DFT results

GFN1-xTB (tight binding) gives Sn2Ge5Si5 (P3m1) (uniaxially strained by +1% along [11-20]) a strain energy per atom of 0.570 meV per atom and a uniaxial stress σ (positive in tension) of 0.690 GPa.